Computed values

reaction Mo(PhEt)2(g) → Mo(s) + PhEt(g) + cyclo[C(CHCH2)CHCHCHCHCH](g) + H2(g), PhEt: ethylbenzene by r²SCAN+rVV10//rev-vdW-DF2 (remark: this method missed its lab check, putting depositions too far uphill) => reaction energy from total electronic energies 0.22 eV, reaction free energy at 200 °C with each gas at 1 bar -1.62 eV, reaction free energy at 300 °C with each gas at 1 bar -1.96 eV, reaction free energy at 400 °C with each gas at 1 bar -2.29 eV
net reaction W(C6H6)2 → W + 2 C6H6 (solid W, gas-phase W(C6H6)2 and C6H6) by optB88-vdW//rev-vdW-DF2 (remark: this method missed its lab check, putting depositions too far uphill) => reaction energy from total electronic energies -2.61 eV, reaction free energy at 200 °C with each gas at 1 bar -3.34 eV, reaction free energy at 300 °C with each gas at 1 bar -3.49 eV, reaction free energy at 400 °C with each gas at 1 bar -3.65 eV
reaction Rh(Me-amd)(CO)2(g) + 2 H2O(g) → Rh(s) + CH3NC(CH3)NCH2(g) + 2 CO2(g) + 5/2 H2(g), Me-amd: N,N'-dimethylacetamidinate by r²SCAN+rVV10//rev-vdW-DF2 (remark: this method missed its lab check, putting depositions too far uphill) => reaction energy from total electronic energies 1.19 eV, reaction free energy at 200 °C with each gas at 1 bar -0.58 eV, reaction free energy at 300 °C with each gas at 1 bar -0.84 eV, reaction free energy at 400 °C with each gas at 1 bar -1.11 eV
reaction Co(CH2CHCH2)(CO)3(g) + 1/2 CH3CH(CH3)OH(g) → Co(s) + 1/2 CH3C(CH3)O(g) + 3/2 CH2CCH2(g) + 3/2 CO2(g) by optB88-vdW//rev-vdW-DF2 (remark: this method missed its lab check, putting depositions too far uphill) => reaction energy from total electronic energies 1.39 eV, reaction free energy at 200 °C with each gas at 1 bar -0.08 eV, reaction free energy at 300 °C with each gas at 1 bar -0.35 eV, reaction free energy at 400 °C with each gas at 1 bar -0.62 eV
reaction Ni(EtCp)2(g) + 5 H2(g) → Ni(s) + 7 C2H4(g) by rev-vdW-DF2 (remark: this method missed its lab check, putting depositions too far uphill) => reaction energy from total electronic energies 1.36 eV, reaction free energy at 200 °C with each gas at 1 bar 0.29 eV, reaction free energy at 300 °C with each gas at 1 bar -0.04 eV, reaction free energy at 400 °C with each gas at 1 bar -0.34 eV